Th3P4-type Th3As4 (carriers: electrons) was studied in full matrix elements in PBEsol, on HSE06's bands, where its full-matrix-element electron mobility equals 540 cm2/V·s.
Pd5As2Se8 (C2/c) (temperature: 600, bands: hse06) was studied in Boltzmann transport at a constant relaxation time (r²SCAN's bands fitted to HSE06's, with spin-orbit coupling), where its S (undoped, T = 600 K) equals -336 μV K⁻¹.